Computed values

Within DFT-HSE06, Zn$_3$InAlSeS$_5$ (R3) (remark: doubtful: it includes the strain energy of another functional's geometry) is found to have a Zn$_3$InAlSe$_6$–Zn$_3$InAlS$_6$ mixing energy (R3 endmembers as reference) of 1.166 meV/atom.